First-principles data

crystal; symmetry; functional; result
orthorhombic NaLiPu2S4; No. 63; r2SCAN; distance to the next valence band of its spin 0.00 eV
tetragonal Na2CuPS4; No. 82; r2SCAN; energy of formation -0.81 eV/atom
tetragonal Mg3ZrZn4; No. 123; r2SCAN; "elastic constant (C11) 149 GPa; elastic constant (C12) 14.9 GPa; elastic constant (C13) 53.7 GPa; elastic constant (C33) 102 GPa; elastic constant (C44) 63.1 GPa; elastic constant (C66) 30.5 GPa"
trigonal BaMgGa2Sn2; No. 164; r2SCAN; "plasma frequency 4.26 eV; rms Fermi velocity 8.48 ×10⁵ m/s; resistivity times mean free path 26.0 ×10⁻¹⁶ Ω m²; lowest plasma frequency 1.90 eV; highest plasma frequency 5.04 eV; resistivity times mean free path along best axis 19.4 ×10⁻¹⁶ Ω m²"
triclinic SrMnNpO5; No. 2; r²SCAN+U; volume 15.2 Å³/atom
monoclinic Ba2Zn2(PO4)2(TeO3); No. 14; r2SCAN; "electron mass (at 4° from a) 8.6 m_e; electron mass (along b) 16 m_e; electron mass (at 4° from the normal to the ab plane) 18 m_e"
VCo2Zn; Fm-3m; r2SCAN; volume 11.7 Å³/atom
rhombohedral Ba3Pd2Ag7; No. 166; r2SCAN; "mean Bader charge (Ba) 1.17 e; mean Bader charge (Pd) -0.43 e; mean Bader charge (Ag) -0.38 e"
orthorhombic In3PTe3; No. 31; r²SCAN+rVV10; volume 32.7 Å³/atom
orthorhombic Ti6InAl5; No. 71; r2SCAN; "elastic constant (C44) 114 GPa; elastic constant (C55) 74.7 GPa; elastic constant (C66) 114 GPa"
rhombohedral bismuth magnesium titanate (Bi2MgTiO6); No. 146; HSE06; calculated band gap 4.01 eV
cubic Ni2Au; No. 227; r2SCAN; "interband ε2 (3 eV) 12; interband ε2 (5 eV) 4.8"